First-principles data

Ca₂AgIn intermetallic [Fm-3m], (110) surface plane, 10.5-Å-thick slab by r2SCAN => γ_surf 0.7 J/m2